First-principles data

| Crystal | System | Functional | Remark | log10 k (k in s⁻¹, reaction from the adsorbed state, 25 °C) | log10 k (k in s⁻¹, reaction from the adsorbed state, 250 °C) | log10 k (k in s⁻¹, reaction from the adsorbed state, 600 °C) |
|---|---|---|---|---|---|---|
| amorphous SiO2 with 1.4 free OH per nm² | etch step (*O)3Si(OH) + HF(g) + H2O(g) → (*O)3SiF + H2O(g) + H2O(g) (HF replacing OH, with H2O as the proton's relay), at the Si that starts bonded to O at 1.62, O at 1.63, O at 1.65 and O at 1.66 Å, whose 1.62 Å bond breaks, 1.45 nm² cell | transition-state theory on HSE06-D3(BJ)//r²SCAN+rVV10 with a CCSD(T) cluster correction | r2SCAN+rVV10 missed its lab check on barriers; one patch of a glass that a learned potential made; one site of one small amorphous model; the surface is metastable, as it has a lower form | -1.8 | 3.8 | 6.7 |